Calculated properties

In₅Y₄Se₃ (C2/m) by r²SCAN → theoretical density 6.395 g/cc, mean nearest-neighbour distance 2.930 Å, length of lattice vector a 14.31 Å, b-axis lattice constant 4.892 Å, unit-cell edge length c 9.712 Å, lattice parameter β (conventional cell) 117.0 °
scheelite-type yttrium orthovanadate, Sc_V defect, 1 in 4 by DFT-LDA → calculated largest E_g near the Fermi energy 2.143 eV, calculated electronic gap between occupied and empty levels 0.088 eV; vs measured: undoped YVO4 (I41/amd): optical gap 4.0 eV (approximate absorption edge)
CuAg₂Mg (Fm-3m), (110) facet, 6.7 Å film by GGA-PBEsol (remark: doubtful: the k-mesh, or the interpolation on it, may be too coarse) → WF 4.3 eV
IrFe₂Zr₃ (P4/mmm), (110) facet, 6.8 Å film by HISS (remark: doubtful) → WF 4.1 eV
Co₅WTi₃Ta₃ (Imm2) by mBEEF → calculated band gap E_g 0.0 eV
Zn₈N₄H₃F (C222) by DFT-LDA (remark: doubtful: it includes the strain energy of another functional's geometry) → formation enthalpy -0.2 eV atom⁻¹
Cu2HgGeSe2Te2 (C2), I substituting for Te, 1 in 8 by GGA-PBEsol → substitution energy E_sub 0.2 eV
Ga3AlP4 (I-42m), Ge substituting for Ga (site 2 of 2), 1 in 15 by HSE (remark: doubtful: it includes the strain energy of another functional's geometry) → substitution energy E_sub 2.2 eV